First-principles data

Compound & Space group & Case & Functional & Remark & Substitution energy E_sub [eV] \\
\hline
PdCuZnAl & P4mm, tetragonal & In dopant on a Zn site (In_Zn), 1 of 8 replaced & r2SCAN+SOC & doubtful & 0.41 \\
zircon-type LuVO4 & I41/amd & Cd substituting for Lu, 1 in 8 & DFT-HSE06 & doubtful: it includes the strain energy of another functional's geometry & 10.08 \\
In5AsSb4 & I-4 & Sn substituting for Sb, 1 in 12 & r2SCAN+SOC & doubtful: it includes the strain energy of another functional's geometry & 0.93 \\
ordered Hf₀.₅Zr₀.₅As₀.₅P₀.₅ & P6̄m2, hexagonal & Cl dopant on a P site (Cl_P), 1 of 8 replaced & SG4 & doubtful: it includes the strain energy of another functional's geometry & 2.26 \\
RhCu2 & P-3m1 & Co substituting for Rh, 1 in 9 & DFT-PBEsol & - & 0.14 \\
Pt₇Pd & Fm3̄m, cubic & Al dopant on a Pt site (Al_Pt) (next to 12 Pt), 1 of 28 replaced & DFT (LDA) & doubtful: it includes the strain energy of another functional's geometry & -2.95 \\
ordered In₀.₇₅Al₀.₂₅P₀.₂₅As₀.₇₅ & Pm, monoclinic & Pb dopant on an Al site (Pb_Al), 1 of 4 replaced & DFT (LDA) & doubtful: it includes the strain energy of another functional's geometry & 1.56 \\
Ca₂MgO₃ & P3̄m1, trigonal & Cu dopant on a Mg site (Cu_Mg), 1 of 4 replaced & DFT-PBEsol & - & 4.87 \\